{"compound": "α-cristobalite SiO2(101) with OSiMe3 and OH coverages of 2.4 and 2.4 nm⁻²", "system": "C atom (in a molecule with no bond to the surface; bonded to 2 H and 2 C) of intact adsorbed Si(nPr)(OMe)3, coverage 0.61 per nm²", "method": "PBEsol ΔSCF on r²SCAN+rVV10 geometries", "remark": "not checked against measurements; one of several forms of this termination", "core-level C 1s binding-energy shift (relative to C bonded to 2 H and 2 C in gaseous Si(nPr)(OMe)3) [eV]": -0.40}
{"compound": "monoclinic hafnium oxide", "system": "C on the O site neighboring La on the Hf site, charge -1, on the O site with 4 Hf at 2.14 to 2.25 Å, atom: C with 1 O at 1.58 Å, 3 Hf at 2.09 to 2.34 Å and 1 La at 2.45 Å, part of the defect", "method": "PBEsol ΔSCF on r²SCAN geometries", "remark": "such values missed their lab check", "C 1s core-level shift with respect to the carbon interstitial in the +4 charge state [eV]": -9.06}